MgCoRh2 in P4/mmm
functional: r²SCAN+SOC
orbital magnetic moment of rhodium with spins along c: 0.074 Bohr magnetons
orbital moment of Co for a-axis magnetisation: 0.074 Bohr magnetons
orbital moment of Rh for a-axis magnetisation: 0.066 Bohr magnetons